DFT results

Q: What does transition-state theory on r2SCAN+rVV10 give for trimethylaluminium adsorbed on a full inhibitor layer of (dimethylamino)trimethylsilane (bound by SiMe3(NMe2) + H* → SiC3H9* + C2H7N; 2.8 per nm²), less one molecule per cell, on amorphous SiO2 surface with an OH density of 4.1 nm⁻² (at a gas pressure of 10 Pa, in a 1.45 nm² simulation cell) (remark: not checked against measurements; one patch of a glass that a learned potential made; the slab has a lower form; with estimated vibrations)?
A: The log10 of the equilibrium fractional coverage by the intact molecule, ignoring reactions (250 °C) is -6.0.